Simulation summary

Task: estimate the HSE06 result for the Zr-Ir-Cu compound ZrIr2Cu (P4/mmm).
Answer: electronic DOS in a window of about ±0.4 eV centered on the Fermi energy 0.577 states/eV per atom, Hill-averaged shear modulus GH 107.5 GPa, isotropic Young's modulus in the Voigt–Reuss–Hill (VRH) scheme 279.7 GPa, stiffness matrix element C11 344.5 GPa, stiffness matrix element C12 162.7 GPa and stiffness matrix element C13 190.5 GPa

Q: What does SevenNet-l3i5 (machine-learned potential) give for Tl substituting for Cd in CdZnSi2As4 (I-4) (1 in 5)?
A: The substitution energy is 0.6 eV.

Task: estimate the PBEsol result for the (10-10) surface of MgSn5 (P-62m) (4.9 Å film).
Answer: computed bandgap energy 0.0 eV

Q: What does r2SCAN give for Ta4V3 (C2/m)?
A: The computed bandgap energy is 0.0 eV.